Computed values

Task: estimate the PBE0-D3(BJ)//ωB97X-D3(BJ) result for the OH⁻ + SeO2 fragmentation channel in DEA to gaseous SeO2(OH) (remark: not checked against measurements).
Answer: minimum energy thermochemically required for the reaction at 0 K -0.40 eV

Task: estimate the ωB97M-V//ωB97X-D3(BJ) result for the gas-phase ion-pair formation e⁻ + BCl2(dmae) → BCl2⁻ + dmae⁺ (rearranged) + e⁻ (dmae: 2-dimethylaminoethoxo) (remark: not checked against measurements).
Answer: minimum energy thermochemically required for the reaction at 0 K 9.86 eV

Q: What does r2SCAN-D4//ωB97X-D3(BJ) give for the gas-phase dissociative electron attachment e⁻ + In(allyl)Me2 → In(allyl)Me⁻ + CH3 (remark: not checked against measurements; a structure keeps a stray imaginary mode)?
A: The minimum energy thermochemically required for the reaction at 0 K is 0.76 eV.

Task: estimate the PBE0-D3(BJ)//ωB97X-D3(BJ) result for the gas-phase dissociative electron attachment e⁻ + [ZnCl2]2 → ZnCl2⁻ + ZnCl2 (remark: not checked against measurements).
Answer: minimum energy thermochemically required for the reaction at 0 K -0.22 eV

Q: What does PBE0-D3(BJ)//ωB97X-D3(BJ) give for the gas-phase dissociative ionization e⁻ + SiF4(NHMe2) → SiF3(NHMe2) + F⁺ + 2 e⁻ (remark: not checked against measurements)?
A: The minimum energy thermochemically required for the reaction at 0 K is 23.96 eV.

Q: What does r2SCAN-D4//ωB97X-D3(BJ) give for Cl⁻ formation from gaseous SnCl(NH2)2 by electron-induced ion-pair dissociation, leaving Sn(NH2)2⁺ (remark: not checked against measurements)?
A: The minimum energy thermochemically required for the reaction at 0 K is 7.02 eV.

Q: What does ωB97M-V//ωB97X-D3(BJ) give for the gas-phase dissociative ionization e⁻ + GeO(OH) → GeO⁺ + OH + 2 e⁻ (remark: not checked against measurements)?
A: The minimum energy thermochemically required for the reaction at 0 K is 12.31 eV.

Q: What does ωB97M-V//ωB97X-D3(BJ) give for the gas-phase ion-pair formation e⁻ + GaCl3(PMe3) → GaCl2(PMe3)⁺ + Cl⁻ + e⁻ (remark: not checked against measurements)?
A: The minimum energy thermochemically required for the reaction at 0 K is 6.88 eV.

Q: What does B2GP-PLYP-D3(BJ)//ωB97X-D3(BJ) give for the gas-phase electron-impact dissociative ionization Ir(O)H2 + e⁻ → O⁺ + IrH2 + 2e⁻ (remark: not checked against measurements)?
A: The minimum energy thermochemically required for the reaction at 0 K is 18.34 eV.

Q: What does B2GP-PLYP-D3(BJ)//ωB97X-D3(BJ) give for the BI2 + Cl⁻ channel of DEA to gaseous BClI2 (remark: not checked against measurements)?
A: The minimum energy thermochemically required for the reaction at 0 K is 1.38 eV.

Q: What does r2SCAN-D4//ωB97X-D3(BJ) give for the gas-phase ion-pair formation e⁻ + Ru(acac) → Ru⁺ + acac⁻ + e⁻ (acac: acetylacetonato) (remark: not checked against measurements; a ground state's spin is unsure; an atom's spin-orbit lowering may be too small)?
A: The minimum energy thermochemically required for the reaction at 0 K is 8.21 eV.

Task: estimate the r2SCAN-D4//ωB97X-D3(BJ) result for the gas-phase EI fragmentation CFCl2Br + e⁻ → [CCl2Br]⁺ + F + 2e⁻.
Answer: minimum energy thermochemically required for the reaction at 0 K 12.29 eV

Task: estimate the PBE0-D3(BJ)//ωB97X-D3(BJ) result for the gas-phase ion-pair formation e⁻ + Si(OH)(OtBu)3 → Si(OH)(OtBu)2⁺ + OtBu⁻ + e⁻ (remark: not checked against measurements).
Answer: minimum energy thermochemically required for the reaction at 0 K 9.27 eV

Task: estimate the r2SCAN-D4//ωB97X-D3(BJ) result for the gas-phase dissociative electron attachment e⁻ + WEtF5 → WEtF4⁻ + F (remark: not checked against measurements).
Answer: minimum energy thermochemically required for the reaction at 0 K 2.99 eV

Task: estimate the r2SCAN-D4//ωB97X-D3(BJ) result for the gas-phase dissociative ionization e⁻ + GaMe2(nBu) → GaMe2⁺ + nBu + 2 e⁻ (remark: not checked against measurements).
Answer: minimum energy thermochemically required for the reaction at 0 K 8.81 eV

Task: estimate the ωB97M-V//ωB97X-D3(BJ) result for the formation of the H2O⁺/MoO2Cl2⁻ ion pair in electron collisions with free MoO2Cl2(OH2) molecules (remark: not checked against measurements).
Answer: minimum energy thermochemically required for the reaction at 0 K 10.04 eV

Task: estimate the ωB97M-V//ωB97X-D3(BJ) result for the gas-phase ion-pair formation e⁻ + IrMeCl2 → IrMeCl⁺ + Cl⁻ + e⁻ (remark: not checked against measurements).
Answer: minimum energy thermochemically required for the reaction at 0 K 8.61 eV

Task: estimate the r2SCAN-D4//ωB97X-D3(BJ) result for the F-loss channel forming WSF⁻ in DEA to gaseous WSF2 (remark: not checked against measurements; a ground state's spin is unsure).
Answer: minimum energy thermochemically required for the reaction at 0 K 4.52 eV

Q: What does CCSD(T)//ωB97X-D3(BJ) give for the gas-phase electron-impact dissociative ionization CH2F + e⁻ → H⁺ + CHF + 2e⁻ (remark: not checked against measurements)?
A: The minimum energy thermochemically required for the reaction at 0 K is 17.59 eV.

Q: What does B2GP-PLYP-D3(BJ)//ωB97X-D3(BJ) give for the NCO⁻ + Al(NCO) fragmentation channel in DEA to gaseous Al(NCO)2 (remark: not checked against measurements)?
A: The minimum energy thermochemically required for the reaction at 0 K is -0.23 eV.

Task: estimate the r2SCAN-D4//ωB97X-D3(BJ) result for the gas-phase dissociative ionization e⁻ + BMe(NMe2) → BMe⁺ + NMe2 + 2 e⁻ (remark: not checked against measurements).
Answer: minimum energy thermochemically required for the reaction at 0 K 12.69 eV

Q: What does PBE0-D3(BJ)//ωB97X-D3(BJ) give for I⁻ formation from gaseous SiClI3 by electron-induced ion-pair dissociation, leaving SiClI2⁺ (remark: not checked against measurements)?
A: The minimum energy thermochemically required for the reaction at 0 K is 7.37 eV.

Task: estimate the ωB97M-V//ωB97X-D3(BJ) result for the gas-phase ion-pair formation e⁻ + Si(O)MeCl → SiOCl⁻ + CH3⁺ + e⁻ (remark: not checked against measurements).
Answer: minimum energy thermochemically required for the reaction at 0 K 10.22 eV

Task: estimate the PBE0-D3(BJ)//ωB97X-D3(BJ) result for the gas-phase ion-pair formation e⁻ + AlMeI2 → AlI2⁻ + CH3⁺ + e⁻ (remark: not checked against measurements).
Answer: minimum energy thermochemically required for the reaction at 0 K 10.72 eV

Task: estimate the B2GP-PLYP-D3(BJ)//ωB97X-D3(BJ) result for the gas-phase dissociative electron attachment e⁻ + GaMe2(NSi2H6) → GaMe2⁻ + NSi2H6 (remark: not checked against measurements).
Answer: minimum energy thermochemically required for the reaction at 0 K 3.50 eV

Q: What does ωB97M-V//ωB97X-D3(BJ) give for H⁻ formation from gaseous TeHF by electron-induced ion-pair dissociation, leaving TeF⁺ (remark: not checked against measurements)?
A: The minimum energy thermochemically required for the reaction at 0 K is 11.01 eV.

Task: estimate the CCSD(T)//ωB97X-D3(BJ) result for the gas-phase dissociative ionization e⁻ + BH2Et → BHEt⁺ + H + 2 e⁻ (remark: not checked against measurements).
Answer: minimum energy thermochemically required for the reaction at 0 K 11.29 eV

Q: What does CCSD(T)//ωB97X-D3(BJ) give for the F-loss channel forming GeFBr2⁻ in DEA to gaseous GeF2Br2 (remark: not checked against measurements)?
A: The minimum energy thermochemically required for the reaction at 0 K is 1.34 eV.

Task: estimate the r2SCAN-D4//ωB97X-D3(BJ) result for the gas-phase electron-impact dissociative ionization H2NO + e⁻ → H⁺ + HNO + 2e⁻ (remark: not checked against measurements).
Answer: minimum energy thermochemically required for the reaction at 0 K 16.56 eV

Q: What does r2SCAN-D4//ωB97X-D3(BJ) give for the gas-phase dissociative electron attachment e⁻ + ZrCp(OH)2 → ZrCp(OH)⁻ + OH (remark: not checked against measurements; a ground state's spin is unsure)?
A: The minimum energy thermochemically required for the reaction at 0 K is 4.92 eV.

Q: What does B2GP-PLYP-D3(BJ)//ωB97X-D3(BJ) give for the gas-phase ion-pair formation e⁻ + Mo(NtBu)2(NMe2)2 → Mo(NtBu)2(NMe2)⁺ + NMe2⁻ + e⁻ (remark: not checked against measurements)?
A: The minimum energy thermochemically required for the reaction at 0 K is 8.93 eV.

Task: estimate the B2GP-PLYP-D3(BJ)//ωB97X-D3(BJ) result for the gas-phase ion-pair formation e⁻ + TaCl3(NEtMe) → TaCl2(NEtMe)⁺ + Cl⁻ + e⁻ (remark: not checked against measurements).
Answer: minimum energy thermochemically required for the reaction at 0 K 7.51 eV